Compound & Space group & Functional & Electronic contribution to the dielectric constant & Optical refractive index & Optical anisotropy Δn & sub-bandgap reflectance & αe [Å³ per formula unit] \\
\hline
tetragonal O4SmV & I41/amd & hybrid DFT (HSE06) & 3.75 & 1.94 & 0.187 & 0.102 & 9.62 \\